Computed values

IrO2 (P42/mnm, No. 136), I interstitial defect (I_{i}), most stable site, I next to 3 O and 1 Ir, host Ir displaced off the lattice sites, I taken from HI with release of H2 by RPBE on rescaled r2SCAN geometries (remark: not checked against measurements; the small cell strains the interstitial, raising its energy) -> dissolution energy neglecting zero-point vibrations 8.53 eV, heat of solution with the ZPE correction calculated in r2SCAN 8.57 eV
RuTi (Pm-3m, No. 221), Nb-on-Ti substitution (Nb_{Ti}), rich limits set by the pure elements or spontaneous vacancies, ignoring other compounds by r2SCAN meta-GGA (remark: not checked against measurements) -> dissolution energy of Nb from bulk Nb (Ru-rich) -0.66 eV, dissolution energy of Nb from bulk Nb (Ti-rich) 1.03 eV